First-principles data

| Crystal | Space group | Functional | Density of states within about 0.4 eV of the Fermi energy [states/eV per atom] |
|---|---|---|---|
| TiNbS4 | P-1 | DFT (LDA) | 0.434 |